{"formula": "CdPbSe2", "sg": "R-3m, No. 166", "case": "+2% uniaxial strain along [0001], other dimensions held", "xc": "DFT (LDA)", "calculated lowest direct bandgap [eV]": 0.649}
{"formula": "Si3Sn", "sg": "P-6m2, No. 187", "xc": "DFT-r2SCAN", "atomic volume [Å³/atom]": 23.4}
{"formula": "rock-salt gallium arsenide", "sg": "Fm-3m, No. 225", "expt.": "GaAs (F-43m): formation enthalpy -17.7 kcal/mol, or -0.384 eV/atom (298 K)", "xc": "PET-OMAD-S (machine-learned potential)", "formation energy from the elements [eV per atom]": -0.05}
{"formula": "Cd6S5Te", "sg": "Cm, No. 8", "xc": "PET-OMat-S+D3(BJ) (machine-learned potential)", "formation energy from the elements [eV per atom]": -0.50}
{"formula": "IrTa", "sg": "Pnma, No. 62", "xc": "HISS", "calculated band gap [eV]": 0.00}
{"formula": "Ta4Nb2Mo", "sg": "Cmmm", "xc": "DFT-r2SCAN", "ρ_calc [g/cm³]": 13.18, "average nearest-neighbor distance ⟨dNN⟩ [Å]": 2.690, "a [Å]": 5.216, "lattice constant b [Å]": 8.920, "unit-cell edge length c [Å]": 5.448, "average distance between Nb and its 4 nearest neighbours [Å]": 2.596}
{"formula": "Cl6LiNa2Rh", "sg": "R3, No. 146", "case": "+1.6% uniaxial strain along [0001], other dimensions held", "xc": "DFT-PBEsol", "remark": "without LO-TO splitting", "highest Γ-point phonon frequency [cm⁻¹]": 330}
{"formula": "GaZr3", "sg": "Pm-3m, No. 221", "xc": "SCAN+rVV10", "DOS within ~0.2 eV of EF [states/eV per atom]": 0.698, "average vF [10⁵ m/s]": 3.710}
{"formula": "Hf3Rh2Cu", "sg": "P4/mmm", "xc": "DFT-HSE06", "calculated band gap [eV]": 0.00}
{"formula": "AlIn7P8", "sg": "F-43m, No. 216", "xc": "DFT-r2SCAN", "CBM effective mass [m_0]": 0.10}
{"formula": "YScO3 (yttrium scandate)", "sg": "P6_3/mmc, No. 194", "xc": "SevenNet-l3i5 (machine-learned potential)", "atomic volume [Å³/atom]": 13.9}
{"formula": "ZnV2O6 (zinc metavanadate)", "sg": "C2, No. 5", "case": "+1.8% shear strain between [010] and [001]", "xc": "DFT-PBEsol", "average nearest-neighbor distance ⟨dNN⟩ [Å]": 1.733, "min. Zn–1NN distance [Å]": 1.908}
{"formula": "O8Sr6Zr", "sg": "Fm-3m, No. 225", "case": "+4.5% uniaxial strain along [111]", "xc": "DFT-HSE06", "calculated lowest direct bandgap [eV]": 5.066}
{"formula": "CoPS (cobalt phosphosulfide)", "sg": "Pmn2_1, No. 31", "xc": "PET-OMat-S (machine-learned potential)", "remark": "without LO-TO splitting", "highest Γ-point phonon frequency [cm⁻¹]": 446}
{"formula": "CuHSe", "sg": "P-1, No. 2", "xc": "rVV10", "remark": "without LO-TO splitting", "highest Γ-point phonon frequency [cm⁻¹]": 4214}
{"formula": "AcScSO6", "sg": "P312", "xc": "r2SCAN+D3(BJ)", "formation energy from the elements [eV per atom]": -2.58}
{"formula": "In3AlSe6", "sg": "R3", "case": "-1.5% biaxial strain in the (0001) plane", "xc": "SevenNet-0 (machine-learned potential)", "atomic volume [Å³/atom]": 25.2}
{"formula": "In4Al3As2Sb5", "sg": "R3m", "case": "+3% uniaxial strain along [0001]", "xc": "MACE-MPA-0 (machine-learned potential)", "strain-induced change in total energy [meV atom⁻¹]": 6.114, "applied uniaxial stress (σ > 0 for tension) [GPa]": 2.047}
{"formula": "BGaTi3", "sg": "Cmcm, No. 63", "xc": "DFT-PBEsol", "DOS within ~0.4 eV of EF [states/eV per atom]": 0.794, "G_Hill [GPa]": 78.18, "E_VRH [GPa]": 196.9, "maximum zone-centre phonon frequency ω_max of the modelled cell [cm⁻¹]": 629.3, "VRH Poisson's ratio": 0.259, "polycrystalline longitudinal elastic wave velocity vl [km s⁻¹]": 6.822}
{"formula": "AsB4N2P", "sg": "P3m1, No. 156", "case": "+0.75% shear strain between [11-20] and [0001]", "xc": "PET-MAD-S 1.6 (machine-learned potential)", "strain-induced change in total energy [meV atom⁻¹]": 0.147, "shear stress [GPa]": 0.895}
{"formula": "AlAs3Ga3Sb", "sg": "Pmm2, No. 25", "xc": "DFT-r2SCAN", "remark": "doubtful", "directional harmonic mean hole mass ⟨1/mh*⟩⁻¹ [m_0]": 0.139}
{"formula": "Al3Hf2Nb2", "sg": "P6/mmm, No. 191", "xc": "DFT-r2SCAN", "phonon-limited basal-plane resistivity at room temperature [μΩ·cm]": 63.23, "300 K lattice-scattering resistivity along c [μΩ·cm]": 36.84, "λep": 0.649, "300 K electron mean free path [nm]": 3.190}
{"formula": "Cd3PbS4", "sg": "Cm, No. 8", "case": "+3% biaxial strain in the (100) plane", "xc": "DFT-HSE06", "lowest optical phonon frequency at Γ (imaginary shown as negative) [cm⁻¹]": 24.95}
{"formula": "AuGeBi", "sg": "P3m1", "xc": "DFT-HSE06", "DOS within ~0.2 eV of EF [states/eV per atom]": 0.412, "average vF [10⁵ m/s]": 11.47, "G_Hill [GPa]": 12.60, "E_VRH [GPa]": 34.41, "elastic stiffness c11 [GPa]": 57.09, "elastic stiffness c12 [GPa]": 27.45}